Simulation summary

Q: What does rev-vdW-DF2 give for the neutral point defect v_{Ta} in TaSnS2Se2 (#164) (24-atom cell, μi = μi(pure element))?
A: The formation energy is 3.21 eV.

Task: estimate the N12 result for a neutral Se-on-Ge antisite (site 6 of 6) in Ge6SSe4Te (P3m1) (48-atom cell, from the pure elements) (remark: doubtful: it includes the strain energy of another functional's geometry).
Answer: formation energy 2.02 eV

Task: estimate the r²SCAN+SOC result for a neutral Ni-on-Ir antisite (next to 9 Ir and 3 Ni) in Ir3Ni (P-6m2) (36-atom cell, Ir-rich) (remark: doubtful: it includes the strain energy of another functional's geometry).
Answer: formation energy -0.26 eV

Q: What does PET-OMat-S (machine-learned potential) give for a neutral Ni vacancy in NiAgAl3 (R3m) (35-atom cell, from the pure elements)?
A: The formation energy is 0.83 eV.

Task: estimate the r2SCAN result for a neutral Cl vacancy in a sheet of RuTlOCl4 (28-atom cell, from the pure elements).
Answer: formation energy 1.39 eV

Task: estimate the r²SCAN+SOC result for the neutral point defect v_{Pt} (site 4 of 4) in Ca2HfPt7P3 (#119) (26-atom cell, μi = μi(pure element)) (remark: doubtful: it includes the strain energy of another functional's geometry).
Answer: formation energy 1.61 eV

Task: estimate the HSE06 result for the neutral point defect N_{C} in CrNbCN (#160) (28-atom cell, μi = μi(pure element)) (remark: doubtful: it includes the strain energy of another functional's geometry).
Answer: formation energy -1.00 eV

Q: What does PBEsol give for a neutral N vacancy in Hf2Ti2C3N (R-3m) (32-atom cell, from the pure elements)?
A: The formation energy is 2.77 eV.

Q: What does HSE06 give for the neutral point defect v_{Cl} in CoCNO2H5Cl2 (#15) (48-atom cell, μi = μi(pure element)) (remark: doubtful: it includes the strain energy of another functional's geometry)?
A: The formation energy is 3.41 eV.

Task: estimate the PBEsol result for the neutral point defect v_{Sc} in thortveitite (Sc2Si2O7) (33-atom cell, μi = μi(pure element)).
Answer: formation energy 14.41 eV

Task: estimate the r2SCAN result for the neutral point defect Y_{i} in YAgSeTe (#35) (32-atom cell, μi = μi(pure element)).
Answer: formation energy -0.19 eV

Task: estimate the HSE06 result for a neutral N interstitial in YIrAsO (P4/nmm) (32-atom cell, from the pure elements) (remark: doubtful: it includes the strain energy of another functional's geometry).
Answer: formation energy 1.66 eV